Simulation summary

With r2SCAN+rVV10, we obtain for trigonal GeTe$_{4}$Y$_{4}$ (#164) a heat of formation of -1.52 eV per atom.
With DFT-r2SCAN, we obtain for tetragonal BaEuSi$_{4}$ (#119) a density ρ of 4.77 g/cm³, a cohesive energy (E$_{coh}$) of 4.26 eV per atom and a N(E$_{F}$) of 0.368 per eV per atom.